Simulation summary

With r2SCAN shifted to the HSE06 gap, we obtain for Nd$_2$ScRhO$_6$ [P2$_1$/c] a static refractive index n(0) of 2.18, an electronic contribution to the dielectric constant of 4.75, a 589 nm refractive index of 2.24, a long-wavelength birefringence of 0.042, a Δn at 589 nm of 0.047 and an Abbe value of 30.

Calculations on ordered MoSe$_{1.5}$S$_{0.5}$ [P$\bar{6}$m2] with r2SCAN+rVV10 shifted to the HSE06 gap yield a static refractive index n(0) of 3.62, an electronic contribution to the dielectric constant of 13.1, a 589 nm refractive index of 4.48, a long-wavelength birefringence of 0.786, a Δn at 589 nm of 1.464 and an optical absorption edge at 1 μm⁻¹ (direct transitions only) of 1.71 eV.